DFT results

HfAuSi2 [P4/nmm, tetragonal] was studied in HSE, where its calculated band-gap energy equals 0.00 eV.
Within r²SCAN, Pb5Sn2S7 [C2/m, monoclinic] (at a pressure of 2 GPa) is found to have a volume per atom of 25.2 Å3/atom.
Mn3Cu2Ag3 [Immm] was studied in PET-OMat-S (machine-learned potential) (remark: without LO-TO splitting), where its highest Γ-point phonon frequency equals 209 cm⁻¹.
V2WSi6 [C222] (-2% uniaxial strain along [001]) was studied in GGA-PBEsol, where its N(E) within ~0.2 eV of E_F equals 0.413 states/eV per atom and its longitudinal stress in uniaxial tension (+) or compression (−) equals -9.124 GPa.
Cd4Pd2GaAl [P-6m2, hexagonal] (at the lattice parameters of Mg4Pd2GaAl) was studied in r²SCAN, where its N(E) within ~0.2 eV of E_F equals 0.214 states/eV per atom.
Within r²SCAN, Mn5GaAl4 [P4/mmm] is found to have a net magnetization of 1.61 μB per atom.
Mg2HfSbO6 [R3, rhombohedral] was studied in SevenNet-0 (machine-learned potential), where its volume per atom equals 12.0 Å3/atom.
NaAg3HfO4 [P-43m, cubic] was studied in GGA-PBEsol, where its mass per unit volume equals 5.627 g/cc, its average nearest-neighbor distance ⟨d_NN⟩ equals 2.195 Å, its lattice constant a equals 5.581 Å and its ⟨d_NN⟩ (O site, 5-fold coordination) equals 2.353 Å.
Sn2STe [R-3m, rhombohedral] was studied in rev-vdW-DF2, where its spectral reflectance at 589 nm equals 67.98 %, its 589 nm refractive index equals 4.174, its extinction coefficient k at 589 nm equals 5.038, its 193 nm refractive index equals 1.303 and its extinction coefficient k at 193 nm equals 1.571.
Within GGA-PBEsol, CsCr5Se8 [C2/m, monoclinic] (at a pressure of 0.5 GPa) is found to have a volume per atom of 21.1 Å3/atom.
AuCl3 [P21/c] (+0.75% biaxial strain in the (001) plane) was studied in r2SCAN+D3(BJ), where its calculated band-gap energy equals 1.41 eV.
Within HSE, Ti6NiAl [Pm-3, cubic] is found to have a calculated band-gap energy of 0.00 eV.